r²SCAN run on TiN (Fm-3m, no. 225), ordered Si-for-N substitution (1 per 8 N sites), neutral Ti8N7Si cell of symmetry Fm-3m, in tension along [100], other stresses relaxed finished: length of the most stretched Ti–N bond at 0% tensile strain = 2.036 Å, length of the most stretched Ti–N bond at 1% tensile strain = 2.058 Å, length of the most stretched Ti–N bond at 2.5% tensile strain = 2.091 Å, length of the most stretched Ti–N bond at 5% tensile strain = 2.147 Å, length of the most stretched Ti–N bond at 7.5% tensile strain = 2.201 Å, length of the most stretched Ti–N bond at 10% tensile strain = 2.260 Å